DFT results

HfS2 in space group P-3m1 doped to 6.2×10²⁰ cm⁻³ with Cl on the S sublattice (2.08% of sites), bulk layered, periodic doping with neutral dopants, undoped r2SCAN+rVV10 lattice constants kept, 3m site
functional: r2SCAN+rVV10
remark: not checked against measurements
average bond length around Cl: 2.689 Å
displacement Δr of Cl relative to the host lattice site: 0.00 Å
mean bond distance between the atom to be replaced and its first neighbours in the perfect host crystal: 2.539 Å